Within r²SCAN, from the Fermi surface, Nb4NiSi (No. 124) is found to have a mean plasma energy ħω_p of 2.66 eV.